Q: What does r²SCAN give for Al$_4$PAsSb$_2$ (Cm)?
A: The mean atomic volume is 25.3 A^3/atom.

Q: What does PET-OMAD-S+D3(BJ) (machine-learned potential) give for rhombohedral bismuth iodide (R$\bar{3}$)?
A: The isotropic shear modulus μ (Hill approximation) is 8.39 GPa, the Hill-averaged Young's modulus is 21.55 GPa, the C11 is 28.20 GPa, the C12 is 10.00 GPa, the C13 is 11.31 GPa and the C33 is 28.02 GPa.

Q: What does r²SCAN give for zirconium monosulfide (I4$_1$md)?
A: The lattice constant a is 3.445 Å, the length of lattice vector c is 12.05 Å, the ρ$_{calc}$ is 5.724 g/cc, the mean nearest-neighbour (NN) spacing is 2.635 Å and the S–neighbour distance averaged over the 6 closest atoms is 2.639 Å.

Task: estimate the SevenNet-0 (machine-learned potential) result for a neutral Al-on-Nb antisite (Al$_\text{Nb}$) in AlCuNiNb (F$\bar{4}$3m) (32-atom cell, chemical potentials of the pure elements).
Answer: E$_{form}$ -0.36 eV